hexagonal gallium nitride, Fe-As pair (Fe_Ga–As_N), charge +2, spin 5/2, about Cs symmetry, nucleus: As with 1 Fe at 2.32 Å and 3 Ga at 2.35 to 2.42 Å, part of the defect, 2.32 Å from the atom with the most spin by hybrid DFT (HSE06) (remark: a state with opposed spins is lower; not HSE06's ground state; the isotropic part lacks core polarization; in a test radical the isotropic part was over 25% off the all-electron value) -> principal ⁷⁵As hyperfine value (smallest in size) -0.95 MHz, principal ⁷⁵As hyperfine value (middle in size) -67.1 MHz, principal ⁷⁵As hyperfine value (largest in size) 89.4 MHz